According to DFT-PBEsol, Ta$_{2}$W$_{2}$MoN$_{5}$ (tantalum tungsten molybdenum nitride) (P3m1) (+0.8% biaxial strain parallel to (0001)) has an energy relative to the unstrained cell of 2.701 meV/atom and a mean in-plane stress, positive in tension of 5.615 GPa.

At the GFN1-xTB (tight binding) level, Al$_{6}$P$_{2}$As$_{3}$Sb (Cm) (uniaxial strain ∥ [001]: +1.6%, transverse dimensions constant) shows an energy relative to the unstrained cell of 2.341 meV/atom and a uniaxial stress, positive in tension of 2.095 GPa.

According to PBE+SOC, GaAlO$_{3}$ (gallium aluminum oxide) (R32) (-2.4% biaxial strain parallel to (10-10)) has an energy relative to the unstrained cell of 14.03 meV/atom and a mean in-plane stress, positive in tension of -10.22 GPa.

At the PET-OMAD-S+D3(BJ) (machine-learned potential) level, B6AlSb7 (Cm) (+2.4% uniaxial strain along [100]) shows an energy relative to the unstrained cell of 4.306 meV/atom and a uniaxial stress, positive in tension of 3.135 GPa.

According to DFT-PBE, Sc$_{4}$AlN$_{5}$ (scandium aluminum nitride) (R-3m) ((0001) plane strained biaxially by -3.6%, remaining dimensions unchanged) has an energy relative to the unstrained cell of 50.81 meV/atom and a mean in-plane stress, positive in tension of -22.33 GPa.

At the DFT (LDA) level, SnSi$_{7}$ (tin silicide) (P-43m) (+1.5% uniaxial deformation along [110]) shows an energy relative to the unstrained cell of 2.125 meV/atom and a uniaxial stress, positive in tension of 2.146 GPa.

According to SevenNet-l3i5 (machine-learned potential), MnMoN$_{2}$ (manganese molybdenum nitride) (P-6m2) (-1% biaxial strain parallel to (11-20)) has an energy relative to the unstrained cell of 3.201 meV/atom and a mean in-plane stress, positive in tension of -5.411 GPa.

According to PW91, beta-CuCl (uniaxial strain ∥ [1-100]: +2%, transverse dimensions constant) has an energy relative to the unstrained cell of 1.168 meV/atom and a uniaxial stress, positive in tension of 1.219 GPa.

At the PET-MAD-S 1.6 (machine-learned potential) level, NbWMoSi$_{6}$ (niobium tungsten molybdenum silicide) (Fmm2) (-1.2% biaxial strain parallel to (001)) shows an energy relative to the unstrained cell of 6.069 meV/atom and a mean in-plane stress, positive in tension of -6.141 GPa.

At the DFT-r2SCAN level, a sheet of InGe2SbS5 (+2.4% biaxial strain in its plane) shows an energy relative to the unstrained cell of 9.824 meV/atom and a mean in-plane stress, positive in tension of 4.409 N/m.

At the DFT-PBEsol level, CaMgGe (F-43m) (-3% biaxial strain in the (111) plane) shows an energy relative to the unstrained cell of 13.19 meV/atom and a mean in-plane stress, positive in tension of -2.802 GPa.

According to DFT-PBE, FeCoB (iron cobalt boride) (Ima2) (-2% biaxial strain parallel to (001)) (remark: doubtful) has an energy relative to the unstrained cell of 10.88 meV/atom.

According to MACE-MPA-0 (machine-learned potential), SnSi$_{4}$C$_{5}$ (I-4m2) (+0.75% biaxial strain parallel to (001)) has an energy relative to the unstrained cell of 1.203 meV/atom and a mean in-plane stress, positive in tension of 2.201 GPa.

According to PET-OMat-S (machine-learned potential), CdHgZn$_{3}$S$_{5}$ (cadmium mercury zinc sulfide) (R3m) (-1.6% biaxial strain parallel to (0001)) has an energy relative to the unstrained cell of 3.908 meV/atom and a mean in-plane stress, positive in tension of -1.782 GPa.

According to rev-vdW-DF2, α-PbO (P4/nmm) (-0.5% biaxial strain in the (001) plane) has an energy relative to the unstrained cell of 0.370 meV/atom and a mean in-plane stress, positive in tension of -0.532 GPa.

At the PET-OMat-S (machine-learned potential) level, Cs$_{2}$CdPbBr$_{6}$ (cesium cadmium lead bromide) (Fm-3m) ((001) plane strained biaxially by +2%, remaining dimensions unchanged) shows an energy relative to the unstrained cell of 4.589 meV/atom and a mean in-plane stress, positive in tension of 0.887 GPa.